Sc2InC (P63/mmc) by r2SCAN → mass per unit volume 4.85 g/cm^3, formation energy with respect to competing phases 4 meV per atom, cohesive energy Ec 5.20 eV/atom, density of states at the Fermi level 0.26 per eV per atom
MnO4Pd (P2/c, #13) by r²SCAN+U → mass per unit volume 6.38 g/cm^3, formation energy with respect to competing phases 32 meV per atom